Calculated properties

Ag diffusion along the coincidence interface of Cu(111) with Ta-terminated WC-type TaN(0001), near-coincidence 4:3 cell, rotated through 30°, TaN layer under -0.6% and -0.6% in-plane strain
functional: DFT-r2SCAN
remark: this method missed its lab check; an idealized interface
migration barrier of the pair of substitutional Ag and a vacancy on Cu sites (along [-101]): 0.71 eV
migration barrier of the pair of substitutional Ag and a vacancy on Cu sites (along [1-21]): 0.71 eV